First-principles data

Calculations on Cd8S4Te3Se [P3m1, trigonal] with PET-OMAD-S (machine-learned potential) yield a ΘD (elastic) of 168.2 K.